A sulfur-on-oxygen substitution in bixbyite In2O3 (Ia-3, no. 206) (charge 0, atom: In with 5 O at 2.10 to 2.29 Å and 1 S at 2.49 Å, 2.5 Å from the defect) was studied in r2SCAN ΔSCF (remark: such values missed their lab check, which had only other elements), where its core-level In 3d binding-energy shift (relative to the same site in the perfect crystal) equals 0.11 eV, its core-level In 3d binding-energy shift (relative to the mean over In's sites in the perfect crystal) equals 0.12 eV, its initial-state part of the In 3d shift (relative to the same site in the perfect crystal) equals 0.25 eV and its final-state (screening) part of the In 3d shift (relative to the same site in the perfect crystal) equals -0.14 eV.
An In atom (neighbours O at 2.06, 2.10, 2.14, 2.17 and 2.19 Å; nearest metal Zn at 3.08 Å) in InGaZnO4 (amorphous, low density, 4.75 g/cm³) (defect-free, melt-quenched sample 4) was studied in r2SCAN ΔSCF (remark: not checked against measurements; a learned potential made the glass), where its core-level In 3d binding-energy shift (relative to its element's mean in the defect-free film) equals -0.22 eV.